## ordered Hf0.5Zr0.5S2 in Pc
PBE results
average distance from the S site to its first coordination shell: 2.625 Å

## vanadium aluminum oxide (VAlO3) in Pnma
PBE+U results
magnetization M: 0.40 μB/atom

## CaMgCuS3 in P-6
WC results
remark: doubtful
density of states N(E) averaged over approximately E_F ± 0.4 eV: 0.509 states/eV per atom

## cubic perovskite SrCoO3 in Pm-3m, -2% biaxial strain in the (111) plane
PBEsol results
density of states N(E) averaged over approximately E_F ± 0.2 eV: 0.651 states/eV per atom
spin polarization near E_F: -75.09 %
largest on-site spin moment: 1.804 μ_B
strain energy E_s: 10.27 meV atom⁻¹
direction-averaged in-plane stress σ_ip (positive for tension): -7.549 GPa
observed: unstrained SrCoO3 (cubic perovskite, Pm-3m): ordered moment = 2.1 μB (polycrystal, for Co, electrochemical synthesis)

## ordered InAs0.5Sb0.5 in P3m1, (0001) plane strained biaxially by +1%
SevenNet-l3i5 (machine-learned potential) results
volume per atom: 33.4 Å^3/atom

## hcp Mg in P63/mmc, (0001) plane strained biaxially by +2%
PET-OMAD-S (machine-learned potential) results
strain energy E_s: 4.026 meV atom⁻¹
direction-averaged in-plane stress σ_ip (positive for tension): 1.377 GPa

## Ge2Sb2Te5 in Cm, (100) plane strained biaxially by +3.6%
HSE03 results
calculated energy band gap: 0.00 eV
observed: unstrained Ge2Sb2Te5 (amorphous): optical gap = 0.7 eV (Tauc gap, r = 2, approximate, Tauc plot)

## rhombohedral perovskite CsGeI3
r2SCAN results
harmonic mean of the directional hole effective masses: 0.203 mₑ

## AsB, two-dimensional structure
GFN1-xTB (tight binding) results
average in-plane Young's modulus Y_2D: 121.0 N/m

## La2NiSiO6 in P4/mmm, at 6 GPa
PBEsol results
remark: not the ground state
magnetization M: 0.05 μB/atom

## CGeO4 in C2
PBE results
a: 9.138 Å
b: 5.424 Å
lattice parameter c: 7.023 Å
density ρ: 2.842 g/cm3
average nearest-neighbor distance ⟨d_NN⟩: 1.471 Å
conventional-cell β: 93.69 degrees

## titanium chromium cobalt antimonide (TiCrCo2Sb2) in R3m, +0.5% strain applied along the [11-20] axis
PBEsol results
magnetization M: 0.33 μB/atom